{"compound": "Ba2AgAsO6", "space_group": "I4/m", "method": "HISS", "computed direct band gap [eV]": 2.360, "direction-averaged hole mass m_h (harmonic mean) [m_e]": 1.579}
{"compound": "Al4CO4", "space_group": "Cmc21", "method": "DFT-HSE06", "computed direct band gap [eV]": 5.354}
{"compound": "YClBr₂", "space_group": "C2/m, monoclinic", "system": "+2.25% biaxial strain in the (001) plane", "method": "DD-r²SCANH", "computed direct band gap [eV]": 7.188}
{"compound": "Al₆Ge₅", "space_group": "R-3c, rhombohedral", "method": "DFT-PBEsol", "remark": "doubtful: two programs disagree under PBEsol", "computed direct band gap [eV]": 0.707}
{"compound": "CaB2TiO6", "space_group": "R-3c", "system": "on the lattice of CaB2HfO6", "method": "HISS+SOC", "computed direct band gap [eV]": 5.747}
{"compound": "Al₃P₂As", "space_group": "I-4m2, tetragonal", "method": "GW (G0W0 from PBE)", "computed direct band gap [eV]": 2.622}
{"compound": "SrCaSc₂P₂O₂", "space_group": "Pm, monoclinic", "method": "PBEsol0+SOC", "computed direct band gap [eV]": 3.033}
{"compound": "defect chalcopyrite CdGa2S4", "space_group": "I-4", "method": "DFT-HSE06", "computed direct band gap [eV]": 3.350, "experiment": "smallest direct gap = 3.44 eV (optical absorption)"}